First-principles data

Task: estimate the r2SCAN result for CdNS3 (space group R-3).
Answer: N(E) within ~0.4 eV of EF 0.164 states/eV per atom

Q: What does r2SCAN+D3(BJ)-ATM give for AgSi2V (space group P4/mmm)?
A: The enthalpy of formation is 0.10 eV/atom.

Task: estimate the PBEsol result for CsN3 (space group P4/mmm).
Answer: enthalpy of formation -0.25 eV/atom
Experiment gives CsN3 (I4/mcm) a formation enthalpy of -9.92 kJ/mol.

Task: estimate the PBEsol result for AlLaNi (space group P-62m).
Answer: N(E) within ~0.2 eV of EF 0.740 states/eV per atom

Q: What does r2SCAN give for CuLiMg2O8V2 (space group Amm2) (remark: doubtful)?
A: The hole effective mass mh* harmonically averaged over directions is 2.695 mₑ.

Q: What does PET-MAD-S 1.6 (machine-learned potential) give for Ag2MgSe4Si (space group I-4)?
A: The isotropic shear modulus μ (Hill approximation) is 13.81 GPa, the E_Hill is 37.96 GPa, the elastic constant C11 is 63.99 GPa, the elastic constant C12 is 46.00 GPa, the elastic constant C13 is 43.93 GPa and the elastic constant C33 is 59.21 GPa.

Q: What does vdW-DF-cx give for AgAu4Ba2Sb3 (space group P-4m2)?
A: The N(E) within ~0.2 eV of EF is 0.280 states/eV per atom.

Task: estimate the HSE06 result for GeSSe5Si2 (space group P3m1).
Answer: theoretical minimum vertical band gap 1.316 eV

Q: What does MACE-MPA-0 (machine-learned potential) give for In3GaN3Sb (space group R3m)?
A: The elastic constant C44 is 24.79 GPa, the ν (Hill average) is 0.348, the aggregate compressional wave velocity VP is 4.145 km/s, the vt (polycrystal) is 2.003 km/s and the elastic-constant Debye temperature TD is 252.5 K.

Task: estimate the WC result for RuY4Zn3 (space group P4/mmm) (at the lattice parameters of Y4RuCu3).
Answer: N(E) within ~0.2 eV of EF 0.862 states/eV per atom

Q: What does PBEsol give for L12 Pt3Ag (space group Pm-3m) (+2% uniaxial strain along [110], other dimensions held)?
A: The theoretical bandgap is 0.00 eV.

Task: estimate the LDA result for Cd2SnSe2Te (space group C2/m).
Answer: volume per atom 24.7 Å^3/atom